According to r²SCAN+rVV10, Rb2Ag17 (space group Fmmm) has a volume of 24.7 Å³/atom.
According to DFT-r2SCAN, Er4Mg3Si2 (space group P2/m) has a volume of 24.1 Å³/atom.
According to r²SCAN+rVV10, NiPtAl2 (space group Fm-3m) has a volume of 13.1 Å³/atom.
According to r²SCAN+rVV10, Ga2AlGe3As3O18 (space group P312) has a volume of 9.2 Å³/atom.
According to DFT-r2SCAN, lithium aluminum ditelluride (space group I-42d) has a volume of 30.2 Å³/atom.
According to DFT-r2SCAN, TmTiO3Cl (space group C2/m) has a volume of 14.4 Å³/atom.
According to PBE0, CsK5B12O20Br2 (space group Pm) has a volume of 13.5 Å³/atom.
At the DFT-r2SCAN level, Co5Ga2Ge2 (space group R-3m) shows a volume of 12.5 Å³/atom.
According to DFT-r2SCAN, CuPS (space group Pnma) has a volume of 18.1 Å³/atom.
According to DFT-r2SCAN, YAgO2 (space group I41/amd) has a volume of 16.1 Å³/atom.
At the DFT-r2SCAN level, AgAu3Sc4O8 (space group P2/m) shows a volume of 13.8 Å³/atom.
At the DFT-r2SCAN level, Ti7InB12Sb (space group P3m1) shows a volume of 10.4 Å³/atom.
At the DFT-HSE06 level, Cu2SiTe3 (space group Cmc21) shows a volume of 26.3 Å³/atom.
At the DFT-r2SCAN level, Ir3Si (space group P4/mbm) shows a volume of 13.7 Å³/atom.
At the DFT-r2SCAN level, ZnHfTa2O8 (space group C2/c) shows a volume of 11.6 Å³/atom.
At the DFT-r2SCAN level, Ru9Rh6PdAu8 (space group C2/m) shows a volume of 14.9 Å³/atom.